Computed values

Within r2SCAN meta-GGA, Ca2 Ir1 Ni1 O6 [P2$_{1}$/c] is found to have a maximum magnetic moment on an individual atom of 1.56 μ_B, a magnetic polarization J of 0.00 T and an energy by which FM order is favored over the best competing order of -60 meV per magnetic atom. Within r2SCAN meta-GGA, Gd2 Lu1 Ni9 [R$\bar{3}$m] is found to have a maximum magnetic moment on an individual atom of 7.11 μ_B, a magnetic polarization J of 0.85 T, an unsigned degree of spin polarisation at E$_{F}$ of 33 % and an energy by which FM order is favored over the best competing order of -44 meV per magnetic atom. BaBi3Fe3TiO12 [R3] was studied in r2SCAN meta-GGA, where its maximum magnetic moment on an individual atom equals 3.83 μ_B, its magnetic polarization J equals 0.00 T and its energy by which FM order is favored over the best competing order equals -195 meV per magnetic atom. Mo13 O33 [C2] was studied in r2SCAN meta-GGA (remark: the magnetic order is undecided), where its maximum magnetic moment on an individual atom equals 0.14 μ_B, its magnetic polarization J equals 0.01 T, its unsigned degree of spin polarisation at E$_{F}$ equals 3 % and its energy by which FM order is favored over the best competing order equals 2 meV per magnetic atom.